Computed values

monoclinic Pt3NiSi4 (No. 6)
functional: revPBE
density of states within about 0.4 eV of the Fermi energy: 0.264 states/eV per atom

cubic AuGe2 (No. 225)
functional: MS2
remark: doubtful: it includes the strain energy of another functional's geometry
formation energy per atom: 0.1 eV atom⁻¹

monoclinic ordered Mg0.5Zn0.5Br2 (No. 12), freestanding sheet, 3L
functional: HSE06@PBE
theoretical Eg^dir: 4.706 eV

trigonal CoCu3Sn4 (10-10) (No. 164), 10.4 Å thick film
functional: PBEsol
density of states within about 0.2 eV of the Fermi energy: 0.569 states/eV per atom